DFT results

With PBEsol+SOC, we obtain for the U2RuC2(001) surface [I4/mmm] (slab thickness = 18.5 Å) a WF of 3.23 eV.

With PBEsol, we obtain for a substitutional Mo impurity at the Hf site (Mo_Hf) (site 4 of 4) in Hf4Ti3CN6 [R3m] (25% Mo substitution) a density of states within about 0.4 eV of the Fermi energy of 0.409 states/eV per atom.

Calculations on ScHfTaO6 [P42nm] with PBEsol yield an elastic stiffness coefficient c13 of 144.2 GPa, an elastic stiffness coefficient c33 of 455.3 GPa, an elastic stiffness coefficient c44 of 96.47 GPa, a Poisson's ratio (Voigt–Reuss–Hill average) of 0.298, an isotropic aggregate V_P of 6.708 km s⁻¹ and an aggregate shear-wave velocity V_S of 3.600 km s⁻¹.

Calculations on Au2SnSb2 [R-3m] with PBEsol yield an elastic stiffness coefficient c33 of 96.02 GPa, an elastic stiffness coefficient c44 of 43.92 GPa, a Poisson's ratio (Voigt–Reuss–Hill average) of 0.394, an isotropic aggregate V_P of 3.226 km s⁻¹, an aggregate shear-wave velocity V_S of 1.350 km s⁻¹ and a Debye temperature Θ_D from the average sound velocity of 158.7 K.

With PBEsol, we obtain for a neutral Zr-on-Ti antisite defect (Zr_Ti) in ordered Zr0.75Ti0.25N [P-1] (32 atoms/cell) (remark: doubtful: it relaxed to a cell whose proportions differ from the given one's by over 8%) a density of states within about 0.4 eV of the Fermi energy of 0.358 states/eV per atom.

Calculations on the ordered Mg0.2Hg0.8Se(100) surface [I-4m2] (slab thickness = 8.7 Å) with N12-SX yield an ionization energy of 5.74 eV.

Calculations on Ti2SbTe2 [R-3m] with rVV10 yield a K_0 of 42 GPa.

With PBEsol, we obtain for Y3CuZn2 [P4/mmm] an elastic stiffness coefficient c33 of 101.9 GPa, an elastic stiffness coefficient c44 of 40.54 GPa, a Poisson's ratio (Voigt–Reuss–Hill average) of 0.287, an isotropic aggregate V_P of 4.393 km s⁻¹, an aggregate shear-wave velocity V_S of 2.400 km s⁻¹ and a Debye temperature Θ_D from the average sound velocity of 287.9 K.

With PBEsol, we obtain for substitutional Ru (Ru_Ag) (site 1 of 2) in 4H-Ag (on 1 of 36 sublattice sites) (remark: doubtful) a net spin magnetisation per cell of 0.677 μ_B and a largest on-site spin moment of 0.538 μ_B.

With r2SCAN, we obtain for Zr3N2S [P63/mmc] a density of states within about 0.4 eV of the Fermi energy of 0.291 states/eV per atom.

With PBEsol, we obtain for the (001) surface of Ca2AsH [P4/nmm] (8.1 Å film) a surface formation energy of 0.59 J/m².

Calculations on Ag2Au2AsF [Fdd2] with GAM (remark: doubtful: it includes the strain energy of another functional's geometry) yield an E_f of -0.11 eV/atom.

Calculations on a substitutional Zr impurity at the Ti site (Zr_Ti) (site 1 of 2) in Ti2AlC [R3m] (on 1 of 14 sublattice sites) with MGGAC yield a density of states within about 0.4 eV of the Fermi energy of 0.389 states/eV per atom.

With r2SCAN+D3(BJ), we obtain for a substitutional Te impurity at the Se site (Te_Se) in Zn3S2Se [P-4m2] (on 1 of 8 sublattice sites) (remark: doubtful: it includes the strain energy of another functional's geometry) a substitution energy of 0.93 eV.

Calculations on SrPb2TeSe2 [Imm2] with PET-MAD-S 1.6 (machine-learned potential) yield a mean atomic volume of 31.9 A^3/atom.

With r2SCAN, we obtain for Pd2Zn3 [R-3m] an a-axis lattice constant of 4.198 Å and a lattice parameter c of 13.80 Å.

With PBEsol, we obtain for In2HfO5 [Cmcm] a K_0 of 158 GPa.

With HSE06, we obtain for the (11-20) surface of ScInS2 [R-3m] (7.4 Å film) a surface formation energy of 0.57 J/m².

Calculations on a neutral Sn vacancy defect (Vac_Sn) in ordered Sn0.1Si0.9 [I-4] (tin-rich, 40 atoms/cell) with MACE-MPA-0 (machine-learned potential) yield a formation energy of 2.47 eV.

Calculations on Pd3AgHg3 [C2/m] with BEEF-vdW yield a calculated E_g of 0.00 eV.

Calculations on a substitutional Si impurity at the Ni site (Si_Ni) in Ni3In [P6_3/mmc] (on 1 of 18 sublattice sites) with r2SCAN+rVV10 yield a density of states within about 0.4 eV of the Fermi energy of 0.865 states/eV per atom and a largest on-site spin moment of 0.000 μ_B.

Calculations on MgCd4S5 [I-4m2] with rSCAN yield an effective mass of electrons of 0.19 mₑ.

With r2SCAN, we obtain for the (001) surface of MgSc3In [Cmcm] (7.0 Å film) a surface formation energy of 1.19 J/m².

Calculations on Te substituting for Se (site 2 of 7) in V2Pt2SSe7 [Pm] (1 in 14) with r2SCAN+D3(BJ) yield a spin polarization near the Fermi level of 50.86 %, a net spin magnetisation per cell of 3.991 μ_B and a largest on-site spin moment of 1.295 μ_B.